Calculated properties

DFT (PBEsol) run on trigonal BaGe₄O₉ (P321), under biaxial strain of +1.6% in the (11-20) plane (remark: without LO-TO splitting) finished: highest Γ-point phonon frequency = 868 cm^-1
HSE06 hybrid DFT run on tetragonal Np (P4/nmm) (remark: without LO-TO splitting) finished: highest Γ-point phonon frequency = 161 cm^-1
PET-OMAD-S (machine-learned potential) run on ordered GeSe₀.₅Te₀.₅, 2D sheet, biaxial strain ε∥ = -1.5% (remark: without LO-TO splitting) finished: highest Γ-point phonon frequency = 216 cm^-1
MACE-MPA-0 (machine-learned potential) run on orthorhombic Ba₄O₂TeSe (Amm2) (remark: without LO-TO splitting) finished: highest Γ-point phonon frequency = 333 cm^-1